SrMn(CO3)2 [R-3] | r²SCAN+U | bulk over shear modulus 2.85 | longitudinal sound speed 5.94 km/s | transverse sound speed 2.91 km/s | mean sound speed 3.26 km/s | Debye temperature 423 K | minimum lattice thermal conductivity 1.2 W/(m K)
La2CuSbS5 [Ima2] | r2SCAN meta-GGA | bulk over shear modulus 1.81 | longitudinal sound speed 4.62 km/s | transverse sound speed 2.61 km/s | mean sound speed 2.90 km/s | Debye temperature 310 K | minimum lattice thermal conductivity 0.70 W/(m K)
Co10Ge3O16 [R-3m] | r²SCAN+U | bulk over shear modulus 2.32 | longitudinal sound speed 6.95 km/s | transverse sound speed 3.64 km/s | mean sound speed 4.07 km/s | Debye temperature 558 K | minimum lattice thermal conductivity 1.7 W/(m K)
Sr2Pt3AuGa4 [P-4m2] | r2SCAN meta-GGA (remark: metallic, and in good metals electrons carry most of the heat) | bulk over shear modulus 4.72 | longitudinal sound speed 3.55 km/s | transverse sound speed 1.44 km/s | mean sound speed 1.63 km/s | Debye temperature 179 K | minimum lattice thermal conductivity 0.48 W/(m K)
Ta3WSe8 [Cm] | r²SCAN+rVV10 (remark: metallic, and in good metals electrons carry most of the heat) | bulk over shear modulus 1.56 | longitudinal sound speed 3.25 km/s | transverse sound speed 1.91 km/s | mean sound speed 2.12 km/s | Debye temperature 226 K | minimum lattice thermal conductivity 0.50 W/(m K)
chalcopyrite cadmium silicon arsenide | r2SCAN meta-GGA | bulk over shear modulus 1.97 | longitudinal sound speed 4.77 km/s | transverse sound speed 2.63 km/s | mean sound speed 2.93 km/s | Debye temperature 302 K | minimum lattice thermal conductivity 0.67 W/(m K)
BaCuGa [P213] | r2SCAN meta-GGA (remark: metallic, and in good metals electrons carry most of the heat) | bulk over shear modulus 2.30 | longitudinal sound speed 3.51 km/s | transverse sound speed 1.84 km/s | mean sound speed 2.06 km/s | Debye temperature 208 K | minimum lattice thermal conductivity 0.46 W/(m K)
La2MoC2 [P42/mnm] | r2SCAN meta-GGA (remark: metallic, and in good metals electrons carry most of the heat) | bulk over shear modulus 1.93 | longitudinal sound speed 5.15 km/s | transverse sound speed 2.85 km/s | mean sound speed 3.18 km/s | Debye temperature 359 K | minimum lattice thermal conductivity 0.87 W/(m K)
BaMn2V2O8 [R-3] | r²SCAN+U | bulk over shear modulus 1.87 | longitudinal sound speed 5.21 km/s | transverse sound speed 2.91 km/s | mean sound speed 3.24 km/s | Debye temperature 407 K | minimum lattice thermal conductivity 1.1 W/(m K)
YVFe11 [Imm2] | r2SCAN meta-GGA (remark: metallic, and in good metals electrons carry most of the heat) | bulk over shear modulus 1.83 | longitudinal sound speed 5.86 km/s | transverse sound speed 3.30 km/s | mean sound speed 3.67 km/s | Debye temperature 461 K | minimum lattice thermal conductivity 1.2 W/(m K)
thallium bismuth telluride [R-3m] | r²SCAN+rVV10 | bulk over shear modulus 1.71 | longitudinal sound speed 2.79 km/s | transverse sound speed 1.60 km/s | mean sound speed 1.78 km/s | Debye temperature 162 K | minimum lattice thermal conductivity 0.31 W/(m K)
Tb3O2(SeO3)2Cl [Pnma] | r2SCAN meta-GGA | bulk over shear modulus 2.21 | longitudinal sound speed 4.54 km/s | transverse sound speed 2.41 km/s | mean sound speed 2.69 km/s | Debye temperature 320 K | minimum lattice thermal conductivity 0.83 W/(m K)
LaAgO2 [P63/mmc] | r2SCAN meta-GGA | bulk over shear modulus 4.30 | longitudinal sound speed 4.67 km/s | transverse sound speed 1.97 km/s | mean sound speed 2.22 km/s | Debye temperature 246 K | minimum lattice thermal conductivity 0.66 W/(m K)
CaMg2CrN4 [Pmn21] | r2SCAN meta-GGA | bulk over shear modulus 2.43 | longitudinal sound speed 7.72 km/s | transverse sound speed 3.98 km/s | mean sound speed 4.45 km/s | Debye temperature 563 K | minimum lattice thermal conductivity 1.6 W/(m K)
Ba3Sr5MnTi7O24 [Cm] | r²SCAN+U | bulk over shear modulus 1.58 | longitudinal sound speed 6.95 km/s | transverse sound speed 4.07 km/s | mean sound speed 4.51 km/s | Debye temperature 584 K | minimum lattice thermal conductivity 1.6 W/(m K)
Ca2ScAlSe5 [Cmc21] | r2SCAN meta-GGA | bulk over shear modulus 1.80 | longitudinal sound speed 4.32 km/s | transverse sound speed 2.44 km/s | mean sound speed 2.71 km/s | Debye temperature 279 K | minimum lattice thermal conductivity 0.61 W/(m K)